First-principles data

| Compound | Symmetry | System | Theory | Remark | kL (300 K, defect conc. 1e17 cm⁻³) [W/m-K] | κ_lat(300 K) at a defect concentration of 1×10¹⁸ cm⁻³ [W/m-K] | 300 K lattice thermal conductivity at a defect density of 1E19 cm-3 [W/m-K] | Lattice thermal conductivity at room temperature for a defect concentration of 1 × 10²⁰ cm⁻³ [W/m-K] | Phononic thermal conductivity at room temperature with 1 × 10²¹ defects per cubic centimetre [W/m-K] |
|---|---|---|---|---|---|---|---|---|---|
| 4H-SiC | P63mc | interstitial O, 4H polytype, charge -2, no free-carrier scattering, averaged over directions | r2SCAN + T-matrix and Boltzmann transport | this method missed its lab check on dopants that give free carriers; the defect's scattering is probably a little low | 428 | 425 | 394 | 267 | 114 |